[r²SCAN, against HSE06's band edges] α-NbO2 (I41/a), interstitial H: formation energy of interstitial H⁺ at the valence-band top = 0.74 eV
[r²SCAN+rVV10] stannite-type CuZn2InSe4(101) surface: surface energy = 0.63 J/m2
[r²SCAN+U] Fe2V4O13 (No. 14): formation energy = -2.17 eV/atom
[r2SCAN] Ba8NiNb7O28 (No. 8): density = 4.21 g/cm³, energy above competing phases = 157 meV/atom, cohesive energy = 6.16 eV/atom
[HSE06] MgCd4Te5 (No. 82): computed band gap = 1.93 eV
[HSE06] Dy3NSe3 (No. 62) (remark: 4f levels left out): computed least direct gap = 1.90 eV, computed band gap with spin-orbit coupling = 1.80 eV
[r2SCAN] Hf2Rh3In2(0001) surface (No. 166): work function = 4.34 eV
[r²SCAN+rVV10] Nb25S48 (Cm) (remark: the magnetic order is undecided): magnetic moment = 0.01 μB/atom